First-principles data

r2SCAN+rVV10 run on orthorhombic SnO (tin oxide) (space group #31), (010) surface plane finished: E_vac − E_VBM = 5.24 eV [experiment: SnO (P4/nmm): ionisation energy 4.65 eV (film, p-type, measured in air, photoelectron spectroscopy in air)]
r2SCAN run on ZnCN2 (space group I-42d) finished: optical dielectric constant calculated with r2SCAN = 3.51